DFT-r2SCAN gives Co2N (#58) (anion: N) an energy change on hydrolysis to give NH3 of -0.18 eV per H₂O.